When BOYS (R3̄, #148) is calculated with HSE06, the theoretical band gap Eg is 6.3 eV.

When TlRhO₂(OH)₂ (Pc, #7) is calculated with r2SCAN+rVV10, the theoretical band gap Eg is 0.7 eV.

When Ni₁₆GaSi₃₁H (R3m, #160) (without spin polarization) is calculated with r2SCAN, the theoretical band gap Eg is 0.0 eV.

When Li₂MgNi₃O₈ (R3̄m, #166) is calculated with HSE06, the theoretical band gap Eg is 2.7 eV.

When CaB2C2 (I4/mcm) is calculated with HSE06, the theoretical band gap Eg is 1.0 eV.

When PrGeBO₅ (P3₁, #144) is calculated with HSE06 (remark: 4f levels left out), the theoretical band gap Eg is 6.0 eV.

We ran HSE06 on Cu₂SiO₃ (P222₁, #17) and found that its theoretical band gap Eg is 3.5 eV.

We ran r2SCAN+rVV10 on Mg₂₀Sb₁₃ (P1̄, #2) and found that its theoretical band gap Eg is 0.8 eV.

We ran HSE06 on SnP2O7 (P212121) and found that its theoretical band gap Eg is 5.7 eV.

When GeSi₃H₂Cl₂ (Pm, #6) is calculated with r2SCAN, the theoretical band gap Eg is 2.0 eV.

When AgAuInGaO4 (P21/m) is calculated with DD-r2SCANH with spin-orbit coupling, the theoretical band gap Eg is 1.7 eV.

When AgCd₂InSe₄ (I4̄2m, #121) is calculated with HSEsol, the theoretical band gap Eg is 1.1 eV.

When NaHg₂AlO₄ (P4₂/mcm, #132) is calculated with HSE06, the theoretical band gap Eg is 3.4 eV.

When SrGa₄Se₇ (Pmn2₁, #31) is calculated with HSE06, the theoretical band gap Eg is 2.8 eV.

We ran r2SCAN on cobalt(II) orthoborate (Pnnm, #58) and found that its theoretical band gap Eg is 1.5 eV.

We ran r2SCAN+rVV10 on GdAg₇HgSn₃Te₄Se₈ (P1, #1) and found that its theoretical band gap Eg is 0.6 eV.

We ran HSE06 on Sr₁₁HgZn₂₄O₃₆ (P2/m, #10) and found that its theoretical band gap Eg is 2.6 eV.

We ran r2SCAN+U on CrV₃MoO₁₂ (C2, #5) and found that its theoretical band gap Eg is 1.8 eV.

When RbB5C (P4/m) is calculated with r2SCAN+rVV10, the theoretical band gap Eg is 1.2 eV.

When BiNb₉O₂₅ (I4̄, #82) is calculated with HSE06, the theoretical band gap Eg is 2.9 eV.

Experimentally, Ga2O3 (Pna21) has a band gap of 4.9 eV (κ). When orthorhombic epsilon-gallia is calculated with HSE06, the theoretical band gap Eg is 4.3 eV.

We ran HSE06 on BiTa₆O₁₀(AsO₄)₅ (P2, #3) and found that its theoretical band gap Eg is 3.5 eV.

We ran r2SCAN on ScTaS (P4/nmm, #129) and found that its theoretical band gap Eg is 0.0 eV.

We ran r2SCAN on Ta₉Au₈C₆ (P3̄, #147) and found that its theoretical band gap Eg is 0.0 eV.

We ran HSE06 on Ca8Sb2Te5 (Cmcm) and found that its theoretical band gap Eg is 1.6 eV.

When Zr₁₂Sn₂TcSiO₃₂ (Fmm2, #42) is calculated with PBE0, the theoretical band gap Eg is 4.1 eV.

When Tl₂ZrO₃ (Pnma, #62) is calculated with HSE06, the theoretical band gap Eg is 2.7 eV.

When Y₄Al₄O₁₁ (P1, #1) is calculated with evGW0, the theoretical band gap Eg is 3.7 eV.

We ran HSEsol on CaSn₂GeO₇ (Cmcm, #63) and found that its theoretical band gap Eg is 3.4 eV.

When La₃Bi₂Ga₃O₁₂ (Ia3̄d, #230) is calculated with r2SCANh, the theoretical band gap Eg is 3.0 eV.

When AsTe₂ (C2/m, #12) is calculated with HSE06, the theoretical band gap Eg is 0.0 eV.

When Li11Ti5O16 (P-1) is calculated with HSE06, the theoretical band gap Eg is 4.6 eV.